Simulation summary

1. Al₄Ga₃P₂As₅ (No. 160), neutral As-on-Ga antisite (As_Ga) (site 3 of 3), cell size N_atoms = 56: HISS calculated maximum gap around the Fermi energy 0.444 eV, calculated ε(lowest unoccupied) − ε(highest occupied) 0.444 eV
2. ordered HfSSe₀.₅Te₀.₅ (No. 1), P dopant on a S site (P_S) (site 2 of 4), on 1 of 8 sublattice sites: SOGGA11 density of states within about 0.4 eV of the Fermi energy 0.226 states/eV per atom
3. OsO2Br2 (Fmmm): r2SCAN+D3(BJ) (remark: doubtful: the average over energy may be far from the value at the Fermi level itself, and can even change the other way) density of states within about 0.4 eV of the Fermi energy 0.674 states/eV per atom
4. manganese niobium germanide MnNb₂Ge (No. 40): PET-OMat-S (machine-learned potential) bulk modulus K 174 GPa